Compound	Functional	Remark	Segregation energy from the same defect in bulk RuAl (negative if bound) [eV]
diffusion of the interstitial B along the Σ3 (112)[1-10] symmetric tilt grain boundary in CsCl-type RuAl	DFT-PBEsol	not checked against measurements	-1.36